When ScNiRhSi2 [No. 119] is calculated with hybrid DFT (HSE06), the stiffness matrix element C33 is 301.4 GPa, the stiffness matrix element C44 is 84.50 GPa, the Poisson's ratio (Hill) is 0.293, the polycrystalline longitudinal elastic wave velocity v_l is 6.780 km s⁻¹, the aggregate shear-wave velocity V_S is 3.667 km s⁻¹ and the Debye temperature from elastic wave velocities is 500.6 K. When YNiLiSi2 [No. 119] is calculated with DFT-PBEsol, the stiffness matrix element C33 is 158.2 GPa, the stiffness matrix element C44 is 78.75 GPa, the Poisson's ratio (Hill) is 0.243, the polycrystalline longitudinal elastic wave velocity v_l is 6.536 km s⁻¹, the aggregate shear-wave velocity V_S is 3.808 km s⁻¹ and the Debye temperature from elastic wave velocities is 508.1 K. We ran GAM on V2Ru [No. 123] and found that its stiffness matrix element C33 is 378.8 GPa, its stiffness matrix element C44 is 106.9 GPa, its Poisson's ratio (Hill) is 0.286, its polycrystalline longitudinal elastic wave velocity v_l is 6.625 km s⁻¹, its aggregate shear-wave velocity V_S is 3.627 km s⁻¹ and its Debye temperature from elastic wave velocities is 506.5 K. When LaZrB4 [No. 191] is calculated with DFT (r2SCAN), the stiffness matrix element C33 is 384.1 GPa, the stiffness matrix element C44 is 172.1 GPa, the Poisson's ratio (Hill) is 0.136, the polycrystalline longitudinal elastic wave velocity v_l is 7.983 km s⁻¹, the aggregate shear-wave velocity V_S is 5.184 km s⁻¹ and the Debye temperature from elastic wave velocities is 740.1 K. We ran DFT-PBEsol on ScNaF4 [No. 123] and found that its stiffness matrix element C33 is 123.4 GPa, its stiffness matrix element C44 is 23.31 GPa, its Poisson's ratio (Hill) is 0.282, its polycrystalline longitudinal elastic wave velocity v_l is 6.394 km s⁻¹, its aggregate shear-wave velocity V_S is 3.525 km s⁻¹ and its Debye temperature from elastic wave velocities is 517.8 K. When ordered Ba0.5Ca0.5Te [No. 166] is calculated with DFT-PBEsol, the stiffness matrix element C33 is 56.40 GPa, the stiffness matrix element C44 is 28.89 GPa, the Poisson's ratio (Hill) is 0.261, the polycrystalline longitudinal elastic wave velocity v_l is 3.578 km s⁻¹, the aggregate shear-wave velocity V_S is 2.035 km s⁻¹ and the Debye temperature from elastic wave velocities is 203.5 K. When Sn3Se4Te2 [No. 156] is calculated with rVV10, the stiffness matrix element C33 is 22.32 GPa, the stiffness matrix element C44 is 7.06 GPa and the Poisson's ratio (Hill) is 0.368. We ran DFT-PBEsol on ZrPtGe [P63mc] and found that its stiffness matrix element C33 is 202.5 GPa, its stiffness matrix element C44 is 74.28 GPa, its direction-averaged ρλ is 40.10 10⁻¹⁶ Ω m², its product of resistivity and electron mean free path in the ab plane is 39.19 10⁻¹⁶ Ω m², its bulk resistivity × MFP, c direction is 42.05 10⁻¹⁶ Ω m² and its Poisson's ratio (Hill) is 0.311. We ran DFT-PBEsol on Mg2HfZn3 [No. 123] and found that its stiffness matrix element C33 is 98.94 GPa, its stiffness matrix element C44 is 72.43 GPa, its intraband plasma frequency ω_p (isotropic average) is 4.813 eV, its Drude plasma frequency for light polarized in the basal plane is 5.096 eV, its ω_p ∥ c is 4.192 eV and its direction-averaged ρλ is 14.33 10⁻¹⁶ Ω m². We ran DFT-PBEsol on MgCd2Sn [No. 123] and found that its stiffness matrix element C33 is 75.96 GPa, its stiffness matrix element C44 is 10.88 GPa, its Poisson's ratio (Hill) is 0.390, its polycrystalline longitudinal elastic wave velocity v_l is 3.208 km s⁻¹, its aggregate shear-wave velocity V_S is 1.361 km s⁻¹ and its Debye temperature from elastic wave velocities is 163.1 K. We ran DFT-PBEsol on AlPO4 [No. 82] and found that its stiffness matrix element C33 is 60.03 GPa, its stiffness matrix element C44 is 15.50 GPa, its polycrystalline longitudinal elastic wave velocity v_l is 4.685 km s⁻¹, its aggregate shear-wave velocity V_S is 3.148 km s⁻¹ and its Debye temperature from elastic wave velocities is 408.2 K. As measured, AlPO4 (α-quartz type, P3121) has a longitudinal speed of sound of 5.29 km/s (298 K, Hill average from single-crystal constants, ultrasonic pulse), a transverse speed of sound of 3.55 km/s (298 K, Hill average from single-crystal constants, ultrasonic pulse) and a Debye temperature of 492.5 K (298 K, from elastic constants, ultrasonic pulse). We ran DFT-PBEsol on Pd2Ag3 [No. 166] and found that its stiffness matrix element C33 is 245.7 GPa, its stiffness matrix element C44 is 40.58 GPa, its Poisson's ratio (Hill) is 0.354, its polycrystalline longitudinal elastic wave velocity v_l is 4.357 km s⁻¹, its aggregate shear-wave velocity V_S is 2.070 km s⁻¹ and its Debye temperature from elastic wave velocities is 276.9 K. We ran DFT-PBEsol on YMo2B6 [No. 191] and found that its stiffness matrix element C33 is 339.2 GPa, its stiffness matrix element C44 is 189.3 GPa, its Poisson's ratio (Hill) is 0.232, its polycrystalline longitudinal elastic wave velocity v_l is 8.514 km s⁻¹, its aggregate shear-wave velocity V_S is 5.030 km s⁻¹ and its Debye temperature from elastic wave velocities is 784.8 K. We ran DFT-PBEsol on ZnCN2 [No. 166] and found that its stiffness matrix element C33 is 414.6 GPa, its stiffness matrix element C44 is 10.09 GPa and its Poisson's ratio (Hill) is 0.380. When LaRh2B2N [No. 139] is calculated with DFT-PBEsol, the stiffness matrix element C33 is 348.1 GPa, the stiffness matrix element C44 is 75.75 GPa, the intraband plasma frequency ω_p (isotropic average) is 4.335 eV, the Drude plasma frequency for light polarized in the basal plane is 4.205 eV, the ω_p ∥ c is 4.585 eV and the direction-averaged ρλ is 19.71 10⁻¹⁶ Ω m². We ran rVV10 on HfSnS2Te2 [No. 164] and found that its stiffness matrix element C33 is 40.17 GPa, its stiffness matrix element C44 is 11.92 GPa and its Poisson's ratio (Hill) is 0.271. We ran hybrid DFT (HSE06) on BaMg4Ga2Si [No. 123] and found that its stiffness matrix element C33 is 90.32 GPa, its stiffness matrix element C44 is 40.13 GPa, its Poisson's ratio (Hill) is 0.190, its polycrystalline longitudinal elastic wave velocity v_l is 5.168 km s⁻¹, its aggregate shear-wave velocity V_S is 3.196 km s⁻¹ and its Debye temperature from elastic wave velocities is 363.4 K. We ran DFT-PBEsol on In2GaAsBi2 [I-4m2] and found that its stiffness matrix element C33 is 60.47 GPa, its stiffness matrix element C44 is 23.82 GPa, its Poisson's ratio (Hill) is 0.314, its polycrystalline longitudinal elastic wave velocity v_l is 3.164 km s⁻¹, its aggregate shear-wave velocity V_S is 1.648 km s⁻¹ and its Debye temperature from elastic wave velocities is 172.1 K. When ZnPtO3 [No. 161] is calculated with DFT-PBEsol, the stiffness matrix element C33 is 225.4 GPa, the stiffness matrix element C44 is 103.1 GPa, the highest Γ-point phonon frequency of the simulation cell is 619.9 cm-1, the Poisson's ratio (Hill) is 0.332, the polycrystalline longitudinal elastic wave velocity v_l is 5.727 km s⁻¹ and the aggregate shear-wave velocity V_S is 2.870 km s⁻¹. When CaCoRuGe2 [No. 119] is calculated with hybrid DFT (HSE06), the stiffness matrix element C33 is 160.8 GPa, the stiffness matrix element C44 is 54.45 GPa, the Poisson's ratio (Hill) is 0.247, the polycrystalline longitudinal elastic wave velocity v_l is 5.396 km s⁻¹, the aggregate shear-wave velocity V_S is 3.128 km s⁻¹ and the Debye temperature from elastic wave velocities is 401.6 K. We ran DFT (r2SCAN) on ordered YNiGe0.5Si0.5 [No. 187] (remark: doubtful: it relaxed to a cell whose proportions differ from the given one's by over 8%) and found that its stiffness matrix element C33 is 112.3 GPa, its stiffness matrix element C44 is 52.63 GPa, its Poisson's ratio (Hill) is 0.324, its polycrystalline longitudinal elastic wave velocity v_l is 5.284 km s⁻¹, its aggregate shear-wave velocity V_S is 2.695 km s⁻¹ and its Debye temperature from elastic wave velocities is 340.3 K. When Hf4RhZn [No. 123] is calculated with DFT-PBEsol, the stiffness matrix element C33 is 164.3 GPa, the stiffness matrix element C44 is 86.16 GPa, the intraband plasma frequency ω_p (isotropic average) is 4.023 eV, the Drude plasma frequency for light polarized in the basal plane is 4.427 eV, the ω_p ∥ c is 3.058 eV and the direction-averaged ρλ is 13.87 10⁻¹⁶ Ω m². We ran DFT-PBEsol on Ca2Rh3Al [No. 166] and found that its stiffness matrix element C33 is 193.6 GPa, its stiffness matrix element C44 is 36.10 GPa, its intraband plasma frequency ω_p (isotropic average) is 3.757 eV, its Drude plasma frequency for light polarized in the basal plane is 3.591 eV, its ω_p ∥ c is 4.069 eV and its direction-averaged ρλ is 16.70 10⁻¹⁶ Ω m². We ran DFT-PBEsol on KY2NbO6 [No. 146] and found that its stiffness matrix element C33 is 151.6 GPa, its stiffness matrix element C44 is 43.42 GPa, its Poisson's ratio (Hill) is 0.315, its polycrystalline longitudinal elastic wave velocity v_l is 6.179 km s⁻¹, its aggregate shear-wave velocity V_S is 3.213 km s⁻¹ and its Debye temperature from elastic wave velocities is 439.6 K.